Computed values

Si(001)-(2×1):H surface, apart from the reacting sites, reaction SiH2* → Si* + H2(g) (elimination from an adsorbed fragment; the group's H leaves with one of its own H atoms) bridging the two atoms of one dimer (Si and Si), surface supercell of 2.36 nm² / transition-state theory on RPBE//r2SCAN+rVV10 (remark: not checked against measurements; a higher saddle may lie on the way) / log k (base 10, s⁻¹), 400 °C: 1.0 / log k (base 10, s⁻¹), 600 °C: 4.0 / log k (base 10, s⁻¹), 800 °C: 5.9 / log k (base 10, s⁻¹), 1000 °C: 7.3
the reaction BH2Cl* → BH2* + Cl* on Cu(111) / harmonic transition-state theory on optB88-vdW//rev-vdW-DF2 (remark: the same calculation in rev-vdW-DF2 missed its lab check on barriers) / log10 of the forward rate constant in s⁻¹ at 200 °C: 9.9 / log10 of the forward rate constant in s⁻¹ at 300 °C: 10.4 / log10 of the forward rate constant in s⁻¹ at 400 °C: 10.8 / log10 of the reverse rate constant in s⁻¹ at 300 °C, per site at unit coverages: 10.6 / log10 of the reactive sticking coefficient at 300 °C: 0.0
body-centered cubic Mo / r2SCAN + Boltzmann transport with electron-phonon scattering (remark: this method missed its lab check on Hall coefficients for a constant mean free path) / initial slope dρ_H/dB of the ordinary Hall resistivity at 295 K (negative if electron-like): 1.85 ×10⁻¹⁰ m³/C / phonon-limited μ<sub>H</sub>(295 K): 35 cm2/V·s
a-HfO<sub>2</sub> surface, no adsorbates, ligand transfer O* + PCl3 → O-PCl2* + Cl*, which hands Cl to a top Hf atom (originally bonded to 5 O), cell area 1.19 nm² / RPBE//r2SCAN+rVV10 (remark: not checked against measurements; one patch of a glass that a learned potential made) / reaction energy from the separated reactants to the product: -1.26 eV / ΔE<sub>rxn</sub> (separated reactants → product, most favourable site found): -1.84 eV
clean W(110) vs. amorphous SiO<sub>2</sub> with 4.1 OH/nm², initial uptake of WCl5 after the inhibitor acetic acid (100 Pa; a layer with a one-molecule gap in each cell wherever it stays), P<sub>prec</sub> = 10 Pa / transition-state theory on r2SCAN+rVV10 (no better than guessing on published processes) (remark: this method missed its lab check on sticking probabilities; first steps on ideal surfaces, not a film's selectivity; one patch of a glass that a learned potential made; the limits are for a further step that takes 1 s or no time; the slab has a lower form; this approach missed its lab check on selectivity; uptake on W(110) is rough) / lower limit of log_10[R<sub>uptake</sub>(W(110))/R<sub>uptake</sub>(SiO<sub>2</sub>)] at 250 °C: -7.0 / log10(uptake rate on W(110) / uptake rate on SiO<sub>2</sub>) at 250 °C, upper limit: 5.7
ordered In<sub>0.125</sub>Al<sub>0.875</sub>N in #8, Mg<sub>In</sub>, alloy with an ordered atomic arrangement / HSE06 (remark: not checked against measurements) / FWHM at room temperature of the luminescence from electron capture by a centre of charge 0: 0.59 eV
amorphous 5:1:6 indium-gallium-zinc oxide, Zn atom (bonded to 4 O; 3.18 Å from the defect) at interstitial H (charge -1; as H on metal; nearest metals Zn at 1.9 Å, In at 2.0 Å, In at 2.2 Å, Zn at 3.2 Å and Ga at 3.3 Å) / LAK on r2SCAN geometries (remark: such values missed their lab check; a learned potential made the glass; usually not the lowest form at this charge) / QCC C_Q for Zn-67: -26.3 MHz
(116) symmetric tilt boundary with tilt axis [1-10] in C11b WSi<sub>2</sub> / PBEsol + Landauer transport (remark: the same calculation in r2SCAN missed its lab check on pure metals' clean boundaries; sensitive to the cell, as the crystal has few channels) / RA: 3.65 fΩ m² / ⟨R⟩, average electron reflection probability: 37.9 % / Landauer–Büttiker conductance per unit area: 0.1038 ×10¹⁵ S/m²
Cu_Co substitution at the Σ11 (113)[1-10] STGB in CaF2-type CoSi<sub>2</sub>, GB solute coverage = 2.13 atoms nm⁻² / r2SCAN + Landauer transport (remark: this method missed its lab check on pure metals' clean boundaries; the solute hardly binds there; the solute's site lies off the boundary plane; may not be converged) / increase in resistance-area product over the clean boundary: -0.27 fΩ m² / RA: 1.71 fΩ m² / ⟨R⟩, average electron reflection probability: 57.9 % / Landauer–Büttiker conductance per unit area: 0.3382 ×10¹⁵ S/m²
elementary step CH<sub>3</sub>CH<sub>2</sub>OH* + * → CH<sub>2</sub>CH<sub>2</sub>OH* + H* on W(110) / rev-vdW-DF2 (remark: this method missed its lab check) / activation energy from the adsorbed reactant: 0.65 eV / TS energy vs. gas-phase reactant: -0.32 eV
surface reaction CH<sub>3</sub>O(a) → CH<sub>3</sub>(a) + O(a) on the Si termination of hexagonal MoSi<sub>2</sub>(10-11) / harmonic transition-state theory on optB88-vdW//rev-vdW-DF2 (remark: the same calculation in rev-vdW-DF2 missed its lab check on barriers) / log10 of the forward rate constant in s⁻¹ at 200 °C: -3.5 / log10 of the forward rate constant in s⁻¹ at 300 °C: -0.5 / log10 of the forward rate constant in s⁻¹ at 400 °C: 1.6 / log10 of the reverse rate constant in s⁻¹ at 300 °C, per site at unit coverages: -8.3
gaseous InMe2(SH)⁻, doublet, anion of: dimethyl(sulfanyl)indium / ωB97X-D3(BJ) / indium–carbon distance (centre to ligand): 2.219 Å / R_In–S: 2.539 Å / angle between two In–C bonds: 113 deg / C-In-S bond angle (min.): 103 deg / largest C–In–S bond angle: 105 deg